Calculations on the (100) surface of TaZn8 (space group I4/mmm) (4.1 Å film) with hybrid DFT (HSE06) yield an E_vac − EF of 4.20 eV.
With PET-OMat-S (machine-learned potential), we obtain for copper replacing rhodium in tetragonal NbRh (space group P4/mmm) (1 out of 16) a ΔE_sub of 0.96 eV.
With hybrid DFT (HSE06), we obtain for WS2O (space group Cmme) (remark: doubtful: it relaxed to a cell whose proportions differ from the given one's by over 8%) a mean atomic volume of 26.4 Å³ per atom.
Calculations on a neutral Sb vacancy (next to 1 B and 3 Ga) in GaBSb2 (space group R3m) (28-atom cell, from the pure elements) with DFT (PBEsol) yield a formation energy E_f of 0.98 eV.
Calculations on the (11-20) surface of CdZn3Te4 (space group R3m) (8.7 Å film) with hybrid DFT (HSE06) yield an electron affinity of 3.26 eV.
With DFT (r2SCAN), we obtain for a neutral O vacancy (site 3 of 4) in TiGe3O8 (space group P2/m) (48-atom cell) a calculated largest spacing between adjacent energy levels near the Fermi level of 1.027 eV and a calculated energy gap between occupied and unoccupied states of 1.027 eV.
With DFT (PBEsol), we obtain for gadolinium replacing yttrium (site 2 of 2) in monoclinic Y₆As₅S (space group C2/m) (1 out of 18) a ΔE_sub of 0.04 eV.
With MACE-MPA-0 (machine-learned potential), we obtain for rhombohedral Sr₂NiGe (space group R3m) a bulk modulus K of 29 GPa.
With PBEsol+DMFT, we obtain for the (101) facet of tetragonal V₅Se₄ (space group I4/m) (6.2 Å thin film) a largest lasting magnetic moment of any d shell in the paramagnetic regime of 0.986 μB, a max. instantaneous d moment of 2.204 μB and a quasiparticle mass enhancement of 1.681.
With hybrid DFT (HSE06), we obtain for the (100) facet of tetragonal CaRuNiSi₂ (space group I-4m2) (4.0 Å thin film) a calculated electronic band gap of 0.00 eV.
With TASK, we obtain for a 2D sheet of monoclinic SiSTe (space group P2₁/c) (2-layer stack) an IP of 5.92 eV.
With DFT (PBEsol), we obtain for the (11-20) facet of trigonal Mg₂Pd₃Sb (space group P-3m1) (6.8 Å thin film) a calculated electronic band gap of 0.00 eV.
With TM, we obtain for a neutral H interstitial in Sc6NbO12 (space group R-3) (38-atom cell) a DOS near EF (about ±0.4 eV) of 0.496 states/eV per atom.
Calculations on rhombohedral CaAlGaB₂O₇ (space group R3c) with DFT (r2SCAN) yield a mass density of 2.784 g cm⁻³, a mean nearest-neighbor separation of 1.538 Å, a cell length a of 4.858 Å, a c of 47.36 Å, an average distance d_avg from Al to the 4 nearest atoms of 1.753 Å and an average distance d_avg from Ga to the 4 nearest atoms of 1.838 Å.
Calculations on Bi substituting for Si (9-fold site) in ScRuSi (space group P-62m) (1 in 9) with hybrid DFT (HSE06) yield a ΔE_sub of 1.93 eV.
Calculations on the (11-20) facet of trigonal Y₂CF₂ (space group P-3m1) (7.3 Å thin film) with WC (remark: doubtful: it includes the strain energy of another functional's geometry) yield a γ_surf of 1.55 J m-2.
Calculations on a (001)-oriented film of Y₅InTe₄ (ca. 9 Å thick, in the ordered crystal's own setting, outermost In sites occupied by Tl) with DFT-LDA yield a DOS near EF (about ±0.2 eV) of 0.445 states/eV per atom.
With DFT (PBEsol), we obtain for the (101) facet of tetragonal Nb₄MoGe₃ (space group I4/mcm) (4.5 Å thin film) a DOS near EF (about ±0.2 eV) of 0.756 states/eV per atom.
Calculations on the (001) facet of monoclinic Ta₁₀Nb (space group C2/m) (21.3 Å thin film) with DFT (r2SCAN) yield a mean nearest-neighbor separation of 2.806 Å, a separation of the film's two opposite outermost atomic planes of 20.36 Å and a shortest interatomic distance of 2.698 Å.
Calculations on a neutral Zr vacancy (site 2 of 2) in HfZr6In (space group P-6m2) (24-atom cell, from the pure elements) with SOGGA (remark: doubtful: it includes the strain energy of another functional's geometry) yield a formation energy E_f of 2.78 eV.
With DFT (r2SCAN), we obtain for the (11-20) facet of trigonal Rh₂Co₃Ni (space group P3m1) (3.9 Å thin film) (remark: doubtful: it includes the strain energy of another functional's geometry) a γ_surf of 2.38 J m-2.
With GAM, we obtain for tetragonal Y₅Au₄Al (space group P4/mmm) a calculated electronic band gap of 0.00 eV.
Calculations on a neutral zirconium monovacancy (site 2 of 2) in hexagonal Zr₄C₂SbAs (space group P-6m2) (calculated in a cell of 32 atoms) with DFT (r2SCAN) yield a mean radial displacement of the defect's first coordination shell (positive outward) of 0.144 Å and a maximum change in position of a host atom of 0.144 Å.
With hybrid DFT (HSE06), we obtain for the (100) facet of tetragonal BaMgBiF (space group P4/nmm) (7.0 Å thin film) an electron affinity of 2.57 eV.
Calculations on trigonal Pb₃Hf₂SnO₉ (space group P3m1) with HSE12s yield a calculated largest spacing between adjacent energy levels near the Fermi level of 4.332 eV and a calculated energy gap between occupied and unoccupied states of 4.332 eV.
Calculations on neutral antisite platinum on the zinc sublattice (site 2 of 2) in tetragonal TaPt₄Zn₃ (space group P4/mmm) (32-site supercell, all Δμ = 0 relative to the elemental phases) with hybrid DFT (HSE06) (remark: doubtful: it includes the strain energy of another functional's geometry) yield a formation energy E_f of 1.17 eV.
With DFT (r2SCAN), we obtain for the (001) surface of Pd6NiAl2 (space group Fmmm) (12.0 Å film) a DOS near EF (about ±0.2 eV) of 0.596 states/eV per atom.
With hybrid DFT (HSE06), we obtain for a neutral nitrogen monovacancy in trigonal Hf₄ZrTiN₆ (space group P3) (calculated in a cell of 36 atoms) a DOS near EF (about ±0.4 eV) of 0.233 states/eV per atom.
With DFT (r2SCAN), we obtain for silver replacing copper in hexagonal LaNi₄Cu (space group P-6m2) (1 out of 6) a DOS near EF (about ±0.4 eV) of 0.776 states/eV per atom, a spin polarization near the Fermi level of -43.86 % and a largest single-site spin moment (m_max) of 0.361 μB.
With HISS, we obtain for the (100) facet of tetragonal V₅W₂Cr (space group I4/mmm) (4.2 Å thin film) (remark: doubtful: it includes the strain energy of another functional's geometry) a γ_surf of 3.30 J m-2.
Calculations on the (11-20) facet of trigonal NaLiZnTe₂ (space group P3m1) (11.0 Å thin film) with DFT-LDA yield a calculated electronic band gap of 1.48 eV.
With DFT (PBEsol), we obtain for rhodium replacing copper in ilmenite-type CuVO₃ (space group R-3) (1 out of 8) a calculated largest spacing between adjacent energy levels near the Fermi level of 0.296 eV and a calculated energy gap between occupied and unoccupied states of 0.024 eV.